At the r2SCAN+rVV10 level, a surface Co atom (bonded to 9 Co, and to Ga of the adsorbate; level with the adsorbate-free surface's top heavy atom; one of 3 alike) beside reacted GaCl3 (split into ClGa (on Co) and 2 × Cl (on Co)) on bare Co(0001) (coverage 1.19 per nm²) (remark: other products may be lower) shows a shortest bond length Co-Co of 2.40 Å, a longest bond length Co-Co of 2.50 Å and a bond length Co-Ga (to the adsorbate) of 2.41 Å.